Calculated properties

NaLuTe2 (space group R-3m) | DFT-PBE | density 6.04 g/cc | formation energy ΔE<sub>cp</sub> relative to the most competing phases -85 meV/atom | cohesive energy 3.78 eV per atom